Calculated properties

| compound | symmetry | method | cell volume per atom [A^3/atom] |
|---|---|---|---|
| SrMg2Pd | Cmcm | DFT-r2SCAN | 25.4 |